Calculated properties

the tetragonal Hf4C3N(110) surface (P4/mmm, tetragonal) (slab thickness = 6.9 Å) was studied in r2SCAN, where its mean distance to the nearest neighbour equals 2.245 Å, its distance between the film's outermost nuclei equals 4.657 Å and its shortest distance between two atoms equals 2.165 Å.
the tetragonal SrCuPtGe2(100) surface (I-4m2, tetragonal) (slab thickness = 8.6 Å) was studied in r2SCAN, where its mean distance to the nearest neighbour equals 2.576 Å, its distance between the film's outermost nuclei equals 7.104 Å and its shortest distance between two atoms equals 2.446 Å.